Relaxed structures from a DFT study of interstitial C near the interface of amorphous Al2O3 on amorphous InGaZn4O7

They can include metastable forms and reference structures, such as a clean host or a free molecule. Learned potentials proposed many of the starting structures, and made any amorphous part.

A periodic cell (Al52CGa11In11O155Zn44, charge +2), relaxed in r2SCAN:
274
Lattice="11 0 0 0 11 0 0 0 25.5228" pbc="T T T"
Zn 3.287 4.409 0.108
O 8.643 7.79 0.299
Zn 0.908 1.403 0.364
Al 10.664 4.723 0.41
Zn 2.242 7.086 0.435
Zn 5.14 8.626 0.459
Ga 6.566 0.445 0.625
Zn 10.57 7.967 0.63
O 6.952 9.664 0.622
In 7.537 5.85 0.725
O 3.275 8.883 0.801
Zn 8.652 2.257 1.525
O 2.989 5.687 1.456
O 6.025 7.197 1.518
O 4.047 1.753 1.554
O 10.557 1.612 1.763
O 7.651 3.928 2.033
O 10.948 4.464 2.119
O 6.88 1.32 2.207
O 0.9 7.616 2.163
In 7.769 8.435 2.203
In 5.617 3.066 2.364
Zn 4.473 6.503 2.451
O 8.658 6.529 2.586
O 1.715 10.743 2.647
Zn 1.388 5.725 2.651
Zn 2.406 8.945 2.677
Zn 10.789 10.895 2.777
Ga 3.108 0.933 2.915
O 9.577 9.366 2.949
Zn 0.402 2.775 3.182
O 4.853 4.816 3.319
Zn 10.515 7.713 3.64
O 3.785 7.903 3.647
O 2.239 2.42 3.716
In 8.892 4.776 3.667
O 6.967 9.584 3.695
O 4.381 10.945 3.8
Zn 6.301 0.566 3.927
O 5.434 2.455 4.445
O 1.962 5.458 4.489
Zn 5.266 8.932 4.471
Ga 8.678 10.034 4.606
O 10.202 3.351 4.666
In 3.402 3.803 4.74
O 10.31 0.193 4.751
Zn 5.731 5.722 4.844
O 0.928 8.389 4.912
O 9.952 6.267 5.039
Zn 2.602 7.306 5.118
O 7.546 4.987 5.295
O 7.702 0.437 5.386
Zn 0.889 10.297 5.471
O 6.356 7.37 5.555
Zn 4.284 0.537 5.672
O 8.967 8.614 5.731
In 0.369 4.806 5.761
Zn 9.441 1.587 5.916
Ga 8.129 6.862 5.911
O 4.652 4.657 6.112
O 2.446 0.232 6.182
In 6.444 3.222 6.217
O 5.067 9.768 6.211
O 1.856 3.563 6.634
In 10.727 7.898 6.685
O 3.29 7.736 6.853
Zn 6.646 10.805 6.933
O 5.403 1.445 7.035
Zn 1.568 1.639 7.069
O 8.221 2.48 7.149
Zn 5.401 8.167 7.264
O 0.609 6.125 7.445
O 0.75 9.525 7.435
Zn 2.893 9.607 7.401
O 10.729 1.485 7.566
O 8.799 6.929 7.715
Zn 4.696 5.118 7.996
O 6.25 4.024 8.232
Zn 2.381 6.792 8.231
O 6.77 9.58 8.417
Zn 9.737 2.868 8.542
Ga 1.992 3.847 8.507
O 5.622 6.75 8.533
Zn 4.269 1.195 8.582
Zn 0.053 10.862 8.649
Zn 7.036 2.351 8.806
O 2.594 2.133 8.878
Zn 7.301 5.613 8.879
O 3.875 10.313 8.927
Zn 10.259 5.71 8.962
O 3.126 5.128 9.132
In 8.371 8.51 9.196
O 8.802 4.472 9.326
O 0.411 3.989 9.401
O 9.535 10.157 9.695
O 2.348 7.757 9.834
O 5.724 1.39 9.93
O 8.601 2.048 10.076
Zn 5.706 10.224 10.065
O 10.423 7.175 10.217
O 1.182 10.989 10.243
O 7.532 7.058 10.422
Zn 5.527 7.281 10.389
In 2.857 9.619 10.685
Ga 8.571 0.379 10.828
In 2.165 1.712 10.966
Ga 1.067 7.284 11.03
Ga 8.443 3.687 11.101
Zn 3.471 5.116 11.21
O 4.772 8.842 11.237
O 6.619 3.912 11.323
O 7.2 10.33 11.318
Ga 5.429 2.481 11.37
Zn 0.431 4.398 11.366
Zn 10.81 10.023 11.407
O 3.727 3.197 11.525
Zn 8.984 6.945 11.729
O 3.499 0.328 11.797
O 9.629 4.954 11.81
O 4.939 6.14 11.931
O 1.703 5.789 12.018
O 1.191 8.825 12.027
O 0.737 2.661 12.144
O 9.77 0.422 12.211
O 9.387 8.635 12.643
Zn 6.47 5.303 12.743
O 8.46 2.664 12.876
Zn 4.734 7.843 12.962
Zn 7.74 9.579 13.007
O 5.653 1.621 13.102
Ga 10.19 2 13.122
Al 4.133 0.551 13.396
O 8 6.214 13.59
Zn 0.003 8.597 13.665
Zn 9.688 5.299 13.76
O 3.009 7.552 13.85
Zn 4.298 3.284 13.994
Al 2.006 6.094 13.974
Ga 7.106 2.428 14.091
Zn 1.583 2.699 14.119
O 6.321 8.303 14.102
O 2.73 4.457 14.207
O 0.225 6.682 14.196
O 3.208 1.683 14.277
O 10.556 3.743 14.337
O 6.161 4.072 14.31
O 4.225 10.001 14.303
O 0.201 1.276 14.426
O 7.206 10.609 14.596
O 1.224 9.633 14.803
Al 7.573 7.311 14.925
Al 2.85 8.949 14.898
Al 5.765 9.757 15.23
Al 0.367 0.005 15.535
O 7.767 1.882 15.749
O 9.023 7.839 15.811
Al 8.124 0.18 15.948
Al 5.863 4.75 16.027
O 4.376 5.743 15.993
O 1.844 6.051 15.96
Al 0.203 6.721 16.017
O 9.718 10.437 15.965
Al 10.756 3.767 16.057
Al 2.965 4.47 16.108
O 1.496 3.272 16.243
O 4.562 3.265 16.163
O 6.929 6.331 16.248
O 5.312 0.173 16.54
O 10.083 5.425 16.5
O 3.179 8.49 16.563
O 6.273 8.878 16.69
Al 9.717 8.959 16.941
O 0.946 0.501 17.043
O 7.331 4.125 16.965
O 0.322 8.2 17.043
Al 4.796 1.782 17.1
O 9.844 2.84 17.17
Al 8.447 5.452 17.309
Al 3.492 6.551 17.368
Al 1.603 1.997 17.503
Al 7.945 2.531 17.5
O 7.726 10.963 17.69
Al 6.416 7.495 17.801
Al 1.905 8.734 17.781
O 3.044 4.795 17.885
O 3.255 1.523 17.974
Al 6.047 10.238 17.95
O 6.129 2.307 18.239
O 5.032 6.581 18.436
O 7.867 6.693 18.521
O 2.409 7.284 18.592
O 9.414 9.3 18.667
O 1.047 2.963 18.895
O 9.102 4.551 18.936
O 2.111 10.038 18.934
O 8.803 1.863 19.034
Al 10.16 3.074 19.015
O 6.05 8.827 19.105
Al 8.935 0.087 19.172
O 5.009 0.072 19.305
Al 3.247 0.335 19.31
Al 2.429 4.25 19.4
Al 5.63 3.1 19.713
Al 8.073 5.559 19.905
O 3.837 3.181 20.031
O 6.415 4.705 20.039
O 1.075 5.382 19.969
Al 9.847 8.217 19.999
Al 5.136 5.971 20.092
O 10.674 0.214 20.236
O 0.584 8.335 20.237
Al 2.004 7.02 20.29
Al 1.124 10.089 20.518
O 7.699 10.904 20.471
O 3.489 5.66 20.573
Al 5.078 8.663 20.581
Al 6.038 0.377 20.768
O 9.205 6.636 20.761
O 2.49 0.414 20.941
O 10.441 3.083 20.919
O 3.329 8.392 20.931
O 5.68 2.049 21.168
O 5.881 7.149 21.234
Al 0.472 4.468 21.3
O 9.174 8.981 21.453
Al 10.75 1.446 21.574
O 5.355 10.021 21.673
Al 3.988 2.715 21.779
O 2.052 3.821 21.962
Al 8.372 10.409 22.046
O 1.835 6.742 22.117
Al 9.126 7.412 22.346
Al 3.179 5.423 22.433
O 9.393 0.837 22.487
O 8.02 4.748 22.497
O 0.932 10.082 22.475
O 4.534 4.203 22.612
O 10.737 5.2 22.74
Al 3.006 8.142 22.708
Al 2.299 0.397 22.806
O 0.964 1.693 22.888
O 6.955 0.185 23.046
O 3.657 1.603 23.127
C 7.411 3.785 23.057
O 4.174 6.851 23.121
Al 5.94 7.083 23.186
O 7.715 7.469 23.301
O 10.521 7.706 23.345
O 8.304 2.887 23.447
O 3.416 9.841 23.418
Al 5.259 10.364 23.453
Al 0.856 6.494 23.649
Al 10.717 9.445 23.649
Al 1.52 3.286 23.699
Al 9.583 4.238 23.66
Al 8.278 1.085 23.814
O 8.941 9.877 23.867
Al 5.639 4.175 23.951
O 2.228 5.082 24.025
O 5.867 8.745 24.1
O 1.998 7.939 24.231
O 6.148 5.752 24.504
O 10.928 3.459 24.635
Al 7.735 8.772 24.634
O 2.308 0.377 25.028
O 5.127 0.385 24.99
Al 2.254 9.607 25.015
Al 3.793 1.647 25.188
O 2.311 2.774 25.245
O 9.036 4.87 25.228
O 4.95 3.283 25.284
O 0.397 9.601 25.29
O 0.374 6.236 25.42
O 8.124 1.243 25.494

A periodic cell (Al52CGa11In11O155Zn44, charge +2), relaxed in r2SCAN:
274
Lattice="11 0 0 0 11 0 0 0 25.5228" pbc="T T T"
Al 3.611 1.369 0.06
Zn 3.549 4.389 0.102
O 5.507 3.932 0.189
O 8.553 7.775 0.152
Zn 0.567 1.38 0.303
Zn 2.215 6.96 0.28
Al 10.663 4.614 0.361
Zn 5.058 8.609 0.363
Ga 6.623 0.502 0.521
Zn 10.489 7.918 0.514
O 6.956 9.723 0.534
In 7.527 5.816 0.7
O 3.14 8.787 0.706
Zn 8.602 2.293 1.437
O 2.958 5.642 1.419
O 5.971 7.213 1.415
O 3.944 1.886 1.709
O 10.404 1.571 1.87
O 6.855 1.363 2.115
O 7.752 3.965 2.079
O 10.837 4.508 2.148
O 0.821 7.623 2.097
In 7.721 8.464 2.115
In 5.695 3.205 2.302
Zn 4.429 6.532 2.394
O 8.613 6.588 2.535
Zn 1.341 5.736 2.593
Zn 2.327 8.902 2.615
Zn 10.736 10.901 2.846
O 9.523 9.374 2.943
O 1.678 10.698 2.946
Ga 3.037 0.965 3.068
Zn 0.328 2.806 3.184
O 4.849 4.893 3.325
In 8.94 4.831 3.642
Zn 10.486 7.728 3.583
O 3.765 7.939 3.603
O 6.929 9.597 3.639
O 2.156 2.45 3.813
O 4.397 10.998 3.827
Zn 6.304 0.634 3.859
O 5.487 2.523 4.392
O 1.949 5.481 4.45
Zn 5.236 8.982 4.442
Ga 8.629 10.022 4.596
O 10.199 3.378 4.72
In 3.419 3.859 4.689
O 10.28 0.162 4.809
Zn 5.732 5.769 4.832
O 0.92 8.391 4.876
O 9.958 6.311 5.019
Zn 2.602 7.322 5.082
O 7.663 0.445 5.35
O 7.561 5.037 5.278
Zn 0.967 10.313 5.362
O 6.345 7.406 5.562
Zn 4.311 0.562 5.7
In 0.382 4.834 5.756
O 8.926 8.638 5.772
Zn 9.44 1.589 5.906
Ga 8.119 6.876 5.911
O 4.657 4.675 6.104
O 2.461 0.267 6.189
In 6.463 3.261 6.18
O 5.048 9.776 6.217
In 10.736 7.937 6.636
O 1.856 3.602 6.673
O 3.283 7.732 6.834
Zn 6.649 10.807 6.91
O 5.418 1.477 7.049
Zn 1.548 1.68 7.021
O 8.217 2.483 7.13
Zn 5.378 8.159 7.241
O 0.598 6.161 7.444
O 0.786 9.527 7.426
Zn 2.889 9.615 7.391
O 10.736 1.497 7.588
O 8.777 6.915 7.727
Zn 4.709 5.133 7.985
O 6.272 4.045 8.219
Zn 2.377 6.803 8.225
O 6.78 9.623 8.425
Zn 9.722 2.876 8.519
Ga 2.003 3.849 8.537
O 5.627 6.772 8.542
Zn 4.248 1.192 8.57
Zn 0.083 10.858 8.636
Zn 7.004 2.333 8.764
O 2.598 2.141 8.932
Zn 7.324 5.628 8.854
O 3.878 10.309 8.935
Zn 10.282 5.718 8.956
O 3.148 5.135 9.145
In 8.362 8.514 9.166
O 8.825 4.479 9.332
O 0.435 4.005 9.452
O 9.567 10.128 9.699
O 5.702 1.391 9.933
O 2.395 7.742 9.853
O 8.589 2.034 10.036
Zn 5.727 10.239 10.067
O 10.458 7.14 10.262
O 1.189 10.982 10.262
O 7.553 7.07 10.434
Zn 5.543 7.307 10.393
In 2.875 9.622 10.693
Ga 8.602 0.377 10.803
In 2.147 1.712 11.002
Ga 1.11 7.258 11.039
Ga 8.449 3.671 11.071
Zn 3.497 5.132 11.195
O 6.622 3.907 11.314
O 4.797 8.866 11.27
O 7.228 10.342 11.323
Ga 5.427 2.483 11.366
Zn 0.444 4.393 11.398
Zn 10.827 9.984 11.404
O 3.734 3.21 11.611
Zn 9.012 6.931 11.733
O 9.632 4.915 11.85
O 3.454 0.317 11.87
O 4.955 6.164 11.942
O 1.213 8.799 12.044
O 1.735 5.776 12.051
O 9.792 0.393 12.205
O 0.737 2.663 12.246
Zn 6.492 5.311 12.714
O 9.42 8.59 12.719
O 8.443 2.597 12.796
Zn 4.787 7.861 12.988
Zn 7.819 9.625 13.005
O 5.632 1.626 13.111
Ga 10.162 1.962 13.157
Al 4.137 0.534 13.448
O 8.006 6.193 13.609
Zn 0.073 8.508 13.674
Zn 9.669 5.222 13.791
Zn 4.276 3.292 13.939
O 3.048 7.529 13.878
Ga 7.107 2.444 14.027
Al 2.03 6.069 14.002
Zn 1.574 2.611 14.177
O 2.667 4.4 14.242
O 0.234 6.579 14.248
O 6.399 8.353 14.153
O 6.173 4.086 14.283
O 3.226 1.649 14.373
O 4.295 10 14.399
O 0.153 1.212 14.481
O 10.306 3.613 14.504
O 7.277 10.707 14.568
O 1.273 9.572 14.835
Al 7.617 7.282 14.945
Al 2.915 8.913 14.942
Al 5.906 9.792 15.257
Al 0.361 10.905 15.546
O 7.879 1.939 15.668
O 4.328 5.712 15.943
O 9.131 7.597 15.894
Al 8.189 0.221 15.959
Al 5.878 4.836 15.977
O 1.869 6.041 16.024
O 9.694 10.311 15.955
O 4.607 3.28 16.114
Al 2.959 4.429 16.111
Al 0.189 6.641 16.076
Al 10.643 3.603 16.195
O 6.739 6.477 16.225
O 1.421 3.208 16.256
O 5.497 0.225 16.569
O 3.232 8.426 16.604
O 10.202 5.298 16.738
O 6.698 9.083 16.76
O 7.447 4.247 16.881
Al 9.722 8.854 16.948
Al 4.862 1.823 17.036
O 0.896 0.435 17.064
O 0.347 8.163 17.08
Al 7.894 2.593 17.344
Al 3.469 6.518 17.326
Al 1.663 1.895 17.454
O 9.775 2.788 17.556
Al 8.559 5.449 17.552
O 7.95 0.41 17.813
Al 6.419 7.537 17.771
Al 1.937 8.671 17.812
O 3.334 1.466 17.851
O 3.113 4.728 17.889
Al 6.171 10.375 18.035
O 6.203 2.422 18.153
O 4.984 6.651 18.391
O 7.753 6.656 18.581
O 2.385 7.189 18.612
O 9.405 9.331 18.647
O 1.278 2.853 18.865
O 2.271 10.025 18.868
O 5.931 8.9 19.042
O 9.162 4.664 19.136
Al 10.7 3.695 19.164
O 5.132 0.237 19.345
Al 3.356 0.377 19.253
Al 9.018 10.986 19.265
Al 2.549 4.139 19.411
Al 5.684 3.122 19.681
O 8.417 2.154 19.812
O 0.943 5.065 19.832
O 6.386 4.729 19.992
Al 5.114 5.962 20.006
O 3.924 3.091 20.063
O 0.723 8.428 20.144
Al 10 8.437 20.054
O 10.608 0.318 20.167
Al 8.105 5.667 20.185
Al 2.032 7.004 20.317
Al 1.168 10.174 20.398
O 9.351 6.947 20.499
Al 5.005 8.661 20.538
O 7.736 10.824 20.51
O 3.471 5.585 20.559
C 8.368 2.892 20.694
O 2.402 0.48 20.766
Al 6.087 0.387 20.936
O 10.682 3.105 20.913
O 3.248 8.311 21.024
O 5.89 2.129 21.133
O 5.801 7.168 21.141
Al 0.678 4.554 21.522
O 9.488 9.208 21.575
O 5.229 9.996 21.643
Al 10.787 1.485 21.654
Al 4.203 2.683 21.844
O 1.566 6.29 21.965
O 2.249 3.727 22.052
O 8.271 5.598 22.066
Al 8.976 7.315 22.201
Al 8.401 10.494 22.198
O 0.877 10.168 22.307
O 9.223 1.177 22.459
Al 3.253 5.312 22.511
Al 2.322 0.381 22.571
O 3.958 1.167 22.728
O 4.714 4.129 22.789
Al 3.099 8.204 22.808
O 6.821 0.351 22.911
O 1.057 1.661 22.948
O 10.706 4.781 23.006
O 7.577 8.012 22.971
O 4.158 6.82 23.1
Al 5.948 7.223 23.063
O 10.392 7.52 23.244
Al 8.891 4.607 23.369
Al 10.611 9.324 23.372
Al 5.041 10.6 23.389
O 7.513 3.387 23.451
O 3.213 9.914 23.489
Al 7.896 1.672 23.561
Al 0.749 6.364 23.636
Al 1.64 3.273 23.811
O 8.955 9.979 23.855
Al 6.006 4.247 24.02
O 1.89 7.86 24.045
O 5.65 8.875 24.048
O 2.248 5.111 24.083
O 6.496 5.918 24.205
Al 7.703 8.907 24.552
O 3.052 2.758 24.744
Al 2.074 9.605 25.011
O 5.039 0.447 25.061
O 9.045 4.764 25.148
O 0.284 9.514 25.068
O 0.416 3.19 25.156
O 8.02 1.436 25.272
O 0.324 6.186 25.411
O 2.156 0.351 25.488

A periodic cell (Al52CGa11In11O155Zn44, charge +2), relaxed in r2SCAN:
274
Lattice="11 0 0 0 11 0 0 0 25.5228" pbc="T T T"
Al 3.59 1.377 0.024
Zn 3.504 4.373 0.066
O 5.447 3.871 0.194
O 8.545 7.768 0.184
Zn 0.517 1.311 0.284
Al 10.64 4.597 0.401
Zn 2.198 7.016 0.435
Zn 5.062 8.635 0.386
Zn 10.484 7.904 0.501
Ga 6.593 0.482 0.556
O 6.953 9.715 0.598
In 7.536 5.819 0.697
O 3.179 8.866 0.789
O 2.951 5.597 1.433
O 5.973 7.194 1.419
Zn 8.584 2.272 1.476
O 3.893 1.891 1.679
O 10.388 1.544 1.879
O 6.823 1.364 2.14
O 7.732 3.959 2.072
O 0.859 7.603 2.1
In 7.717 8.443 2.142
O 10.815 4.481 2.183
In 5.663 3.194 2.297
Zn 4.435 6.505 2.383
Zn 1.336 5.69 2.61
O 8.632 6.572 2.55
Zn 2.354 8.915 2.661
Zn 10.713 10.873 2.841
O 9.522 9.342 2.967
O 1.657 10.693 2.98
Ga 3.025 0.957 3.052
Zn 0.312 2.766 3.2
O 4.843 4.874 3.332
In 8.925 4.805 3.646
Zn 10.487 7.69 3.562
O 3.78 7.904 3.612
O 6.934 9.583 3.666
O 2.143 2.434 3.812
O 4.385 10.977 3.798
Zn 6.297 0.607 3.868
O 5.444 2.497 4.402
Zn 5.235 8.959 4.442
O 1.941 5.457 4.46
Ga 8.632 10.005 4.619
O 10.181 3.351 4.734
In 3.412 3.833 4.694
O 10.276 0.146 4.814
Zn 5.73 5.752 4.832
O 0.927 8.376 4.853
O 9.943 6.299 5.021
Zn 2.602 7.29 5.074
O 7.552 5.002 5.281
Zn 0.991 10.31 5.311
O 7.661 0.439 5.356
O 6.358 7.386 5.552
Zn 4.316 0.567 5.672
In 0.366 4.815 5.752
O 8.921 8.632 5.812
Zn 9.434 1.569 5.915
Ga 8.127 6.853 5.908
O 4.654 4.659 6.097
O 2.469 0.263 6.161
In 6.454 3.237 6.182
O 5.04 9.771 6.207
In 10.753 7.948 6.614
O 1.847 3.576 6.654
O 3.298 7.717 6.811
Zn 6.643 10.793 6.912
O 5.416 1.461 7.045
Zn 1.537 1.651 7.003
O 8.211 2.456 7.147
Zn 5.389 8.15 7.226
O 0.59 6.162 7.415
O 0.809 9.524 7.412
Zn 2.908 9.607 7.359
O 10.736 1.467 7.597
O 8.75 6.864 7.726
Zn 4.703 5.123 7.963
O 6.255 4.022 8.224
Zn 2.37 6.79 8.183
O 6.776 9.589 8.412
Zn 9.734 2.85 8.519
Ga 1.991 3.824 8.512
O 5.625 6.753 8.517
Zn 4.252 1.187 8.569
Zn 0.105 10.829 8.646
Zn 7.013 2.323 8.767
Zn 7.316 5.609 8.821
O 2.587 2.122 8.922
Zn 10.253 5.712 8.908
O 3.861 10.308 8.917
O 3.132 5.123 9.104
In 8.355 8.469 9.161
O 8.811 4.447 9.3
O 0.414 4.017 9.402
O 9.559 10.096 9.669
O 2.349 7.753 9.791
O 5.727 1.372 9.925
Zn 5.699 10.212 10.046
O 8.605 2.017 10.086
O 10.412 7.14 10.214
O 1.154 10.958 10.308
O 7.545 7.029 10.432
Zn 5.55 7.28 10.366
Ga 8.562 0.311 10.741
In 2.853 9.606 10.673
In 2.173 1.688 10.996
Ga 8.456 3.683 11.034
Ga 1.064 7.277 10.969
Zn 3.529 5.1 11.096
O 4.769 8.829 11.208
O 7.211 10.272 11.299
Ga 5.441 2.441 11.377
O 6.651 3.854 11.356
Zn 0.413 4.384 11.354
Zn 10.78 9.905 11.425
O 3.754 3.204 11.57
O 3.545 0.316 11.773
O 9.618 4.922 11.813
Zn 9.002 6.905 11.753
O 4.937 6.135 11.907
O 1.732 5.774 11.955
O 0.694 2.634 12.13
O 1.218 8.755 12.05
O 9.687 0.312 12.207
Zn 6.456 5.299 12.709
O 9.454 8.582 12.677
Zn 4.816 7.878 12.934
Ga 10.205 1.844 13.04
O 8.574 2.763 13.019
Zn 7.829 9.605 13.01
O 5.669 1.608 13.125
Al 4.118 0.558 13.396
O 8.006 6.169 13.592
Al 2.106 6.111 13.745
Zn 9.372 4.871 13.771
Zn 0.044 8.502 13.755
Zn 4.265 3.323 13.931
O 3.143 7.536 13.883
Ga 7.115 2.403 14.114
O 6.387 8.332 14.067
O 3.133 1.721 14.169
Zn 1.528 2.801 14.159
O 6.209 4.08 14.288
O 2.754 4.555 14.295
O 4.246 10.017 14.314
O 0.151 1.341 14.466
O 10.787 3.952 14.462
O 0.593 6.756 14.451
O 7.253 10.639 14.596
O 1.273 9.693 14.779
Al 7.615 7.316 14.917
Al 2.869 8.954 14.894
Al 5.815 9.758 15.211
Al 0.4 0.038 15.538
O 7.792 1.886 15.781
O 8.993 7.932 15.797
Al 8.162 0.178 15.975
O 4.583 3.207 16.021
Al 5.982 4.815 15.975
O 9.763 10.464 15.986
O 4.43 5.681 16.123
Al 10.883 3.883 16.18
Al 3.1 4.416 16.22
O 6.87 6.403 16.206
Al 0.479 6.653 16.216
O 1.606 3.278 16.329
O 5.326 0.143 16.51
O 2.006 5.868 16.571
O 3.145 8.447 16.571
O 10.202 5.514 16.687
O 6.247 8.89 16.698
O 7.439 4.189 16.93
Al 9.777 8.959 16.93
Al 4.819 1.744 16.969
O 0.973 0.518 17.055
O 0.388 8.218 17.089
O 9.903 2.946 17.224
Al 3.524 6.719 17.301
Al 1.666 1.98 17.537
Al 7.949 2.571 17.494
Al 8.591 5.406 17.524
O 7.717 10.964 17.704
Al 6.44 7.485 17.78
O 3.336 1.528 17.938
Al 1.932 8.724 17.891
Al 6.06 10.248 17.954
O 6.066 2.4 18.118
O 3.622 4.308 18.226
O 4.961 6.747 18.443
O 7.782 6.613 18.562
O 9.503 9.401 18.646
O 2.473 7.249 18.671
O 1.14 2.934 18.942
O 2.272 10.088 18.905
O 8.825 1.845 18.977
Al 10.195 3.07 19.064
Al 5.101 3.546 19.051
O 9.113 4.547 19.1
O 6.059 8.886 19.13
Al 8.959 0.093 19.164
Al 3.35 0.44 19.34
O 5.106 0.174 19.377
Al 2.482 4.124 19.585
O 6.221 4.722 19.826
O 1.127 5.288 20.061
Al 8.138 5.636 20.121
Al 5.101 6.027 20.054
O 0.728 8.425 20.145
Al 9.996 8.484 20.057
O 10.661 0.244 20.265
O 3.969 2.855 20.28
Al 2.001 6.986 20.345
Al 1.172 10.162 20.44
O 9.345 6.962 20.472
O 7.804 10.79 20.531
Al 5.027 8.634 20.554
O 3.542 5.516 20.676
Al 6.128 0.205 20.844
O 2.391 0.464 20.845
C 6.835 2.138 20.834
O 10.521 3.018 20.904
O 7.571 2.959 21.01
O 3.304 8.321 21.001
O 5.831 7.155 21.202
Al 0.498 4.38 21.414
O 9.508 9.163 21.645
Al 10.746 1.429 21.66
O 5.289 9.936 21.689
Al 3.79 2.767 22.032
O 2.17 3.724 22.029
O 8.322 5.513 22.005
O 1.809 6.639 22.15
Al 9.003 7.281 22.189
Al 8.445 10.503 22.203
O 0.92 10.067 22.393
O 9.244 1.144 22.543
Al 2.314 0.31 22.631
Al 3.276 5.407 22.556
O 3.992 1.155 22.706
O 4.673 4.095 22.842
Al 2.951 8.1 22.773
O 6.797 0.443 22.854
O 1.043 1.643 22.946
O 10.765 4.756 22.986
O 7.62 7.907 23.029
Al 5.96 7.218 23.1
O 4.19 6.861 23.194
O 10.407 7.471 23.282
Al 8.892 4.595 23.378
Al 10.586 9.291 23.404
Al 5.042 10.578 23.39
O 7.521 3.354 23.509
O 3.24 9.865 23.497
Al 7.932 1.638 23.631
Al 0.801 6.369 23.695
Al 1.522 3.293 23.827
O 8.907 9.965 23.881
Al 5.989 4.204 24.052
O 2.223 5.081 24.073
O 5.747 8.898 24.092
O 6.509 5.864 24.219
O 1.913 7.873 24.242
Al 7.674 8.88 24.572
O 3.002 2.74 24.658
Al 2.081 9.579 25.034
O 5.036 0.455 25.056
O 9.052 4.763 25.146
O 0.255 9.534 25.11
O 0.361 3.158 25.192
O 8.02 1.392 25.33
O 2.142 0.349 25.44
O 0.321 6.148 25.452
